CsCl-type MnNi by GGA-PBEsol → density of states within about 0.2 eV of the Fermi level 0.764 states/eV per atom, mean Fermi velocity 3.552 10⁵ m/s, spin polarisation near the Fermi level -59.32 %, largest spin moment on one atom 3.433 μB
ordered Zr0.5Ti0.5N (P-6m2) by r²SCAN → density of states within about 0.2 eV of the Fermi level 0.283 states/eV per atom
Li2AgP (P63/mmc), (0001) surface, 15.3 Å film by LDA (VWN) → density of states within about 0.2 eV of the Fermi level 0.074 states/eV per atom
PtPdGeSi (Pmc21), (010) surface, 6.1 Å film by GGA-PBEsol → density of states within about 0.2 eV of the Fermi level 0.452 states/eV per atom
Br2ClNi2P (Pmm2), free-standing 2D crystal, 1 monolayer by PBE+D3(BJ) → density of states within about 0.2 eV of the Fermi level 0.376 states/eV per atom, spin polarisation near the Fermi level 1.76 %, largest spin moment on one atom 0.773 μB
LaSbTe (P4/nmm) by MS2 (remark: doubtful) → density of states within about 0.2 eV of the Fermi level 0.143 states/eV per atom
(11-20)-oriented intermetallic CoCu surface (P-6m2), 4.9 Å slab by GGA-PBEsol → density of states within about 0.2 eV of the Fermi level 1.163 states/eV per atom, spin polarisation near the Fermi level -63.03 %, largest spin moment on one atom 1.819 μB
CN3Ta2W2 (Imm2) by GGA-PBEsol → density of states within about 0.2 eV of the Fermi level 0.260 states/eV per atom